Computed values

In3GaS4Te2 (Cm), neutral S interstitial, 30-atom cell / mBEEF / density of states within about 0.4 eV of the Fermi level: 0.015 states/eV per atom
thortveitite-type scandium pyrogermanate, Sn_Sc, 1 of 6 replaced / HSE / substitution energy: 7.08 eV
CdHg2S3(100) (#119), 4.1 Å thick film / GGA-PBEsol / computed smallest direct gap: 1.401 eV
Ba6PtSb2 (#157), P_Sb, 1 of 6 replaced / r2SCAN+SOC / density of states within about 0.4 eV of the Fermi level: 0.849 states/eV per atom
Ta2NbRu (#225) / r2SCAN-L (remark: doubtful: it includes the strain energy of another functional's geometry) / formation energy: -0.26 eV per atom
HfPdIn2 (#123), Ga_In, 1 of 16 replaced / GGA-PBEsol / density of states within about 0.4 eV of the Fermi level: 0.414 states/eV per atom
FeNi4 (C2/m), (100) surface, 7.1 Å film / GGA-PBEsol / mean distance to the nearest neighbour: 2.398 Å / distance between the film's outermost nuclei: 6.166 Å / shortest distance between two atoms: 2.381 Å
CaMg3O8 (#148) / DFT-LDA (remark: doubtful: it includes the strain energy of another functional's geometry) / formation energy: -2.08 eV per atom
Ti8InPbSn2 (#44) / DFT-LDA (remark: doubtful: it includes the strain energy of another functional's geometry) / energy of mixing from Ti4PbSn and Ti4InSn in the P-6m2 structure: -3.607 meV/atom
ZrCoSi (#62), Ga_Si, 1 of 8 replaced / GGA-PBEsol / substitution energy: 1.14 eV
CaPtGe(001) (#14), 7.0 Å thick film / GGA-PBEsol / density of states within about 0.2 eV of the Fermi level: 0.733 states/eV per atom
Sr2AlTe4 (#11) / PET-OMAD-S (machine-learned potential) / shear modulus (Hill average): 15.43 GPa / Young's modulus (Hill average): 39.66 GPa / highest zone-centre vibration of the computed cell: 343.1 cm⁻¹ / Poisson's ratio (Hill average): 0.285 / longitudinal speed of sound in a polycrystal: 3.137 km/s / transverse speed of sound in a polycrystal: 1.719 km/s
HfU3N4 (#221) / GGA-PBEsol / volume: 13.3 Å³ per atom
La5Pd2Ga (#69) / r2SCAN+SOC (remark: doubtful: the average over energy may be far from the value at the Fermi level itself, and can even change the other way) / density of states within about 0.4 eV of the Fermi level: 1.032 states/eV per atom
Mg4IrPdGe2 (#187), Sn_Ge (next to 3 Ir), Sn doping level: 12.5% / HSE03 / density of states within about 0.4 eV of the Fermi level: 0.174 states/eV per atom
CaPuO4 (#166) / HSE (remark: doubtful) / computed band gap: 0.00 eV
CaCuZnAl (R3m) / r2SCAN+D3(BJ) / density of states within about 0.2 eV of the Fermi level: 0.387 states/eV per atom / mean Fermi velocity: 7.124 10⁵ m/s
Mg4Ag2Cu (#166), Sn_Mg (11-fold site), 1 of 16 replaced / AM05 (remark: doubtful: it includes the strain energy of another functional's geometry) / substitution energy: -0.28 eV
Sc2HfGe2(100) (#127), 14.2 Å thick film / r²SCAN / surface energy: 1.94 J/m²
Hf4Co2CuRh (#123) / MS-PBEl / spin polarisation near the Fermi level: 17.02 % / largest spin moment on one atom: 1.496 μB
SrIn2SnO6, (11-20) film, about 11 Å thick (on the ordered crystal's own axes), with S for the outermost O / HSE / computed band gap: 2.72 eV
CaMnCl6 (#5), isolated sheet, 2-layer / BEEF-vdW / ionization potential: 8.10 eV
Ti5CN4(110) (#139), 8.4 Å thick film / PET-OMAD-S (machine-learned potential) / surface energy: 1.48 J/m²
InAlSe3, As_Se (next to 3 Al) in a sheet, As doping level: 4.76% / r²SCAN (remark: doubtful) / work function: 6.57 eV
ordered In0.4Al0.6P0.8Sb0.2 (#8), neutral Al_P (next to 1 Al and 3 In), 30-atom host supercell, chemical potentials taken from the elemental phases / r²SCAN / formation energy: 3.35 eV
Na5Li3 (Im-3m), Mg substituting for Na (next to 8 Na), 1 in 20 / OFR2 (remark: doubtful: the cell isn't fully relaxed) / density of states within about 0.4 eV of the Fermi level: 0.497 states/eV per atom
η-manganese(II) nitride(110), 5.9 Å thick film / r²SCAN (remark: not the ground state) / mean distance to the nearest neighbour: 1.988 Å / distance between the film's outermost nuclei: 4.244 Å / shortest distance between two atoms: 1.931 Å
Ti5Mo5Ge3Si3 (Cm), neutral Mo-on-Ti antisite (next to 3 Ge, 1 Mo and 2 Si), 32-atom cell / HSE / density of states within about 0.4 eV of the Fermi level: 0.461 states/eV per atom
Co2NiPt3Cu8 (#5) / r²SCAN (remark: doubtful: it includes the strain energy of another functional's geometry) / formation energy: -0.02 eV per atom
LaPt3Sn (#99), neutral La_i, 30-atom supercell / r²SCAN / density of states within about 0.4 eV of the Fermi level: 0.452 states/eV per atom
UPd5Al2 (#69), neutral Va_Al, 32-atom supercell / GGA-PBEsol / mean outward shift of the defect site's first shell of neighbours: -0.028 Å / largest shift of a host atom: 0.071 Å
Zr6N2O(001) (#58), 19.5 Å thick film / HISS / density of states within about 0.2 eV of the Fermi level: 0.411 states/eV per atom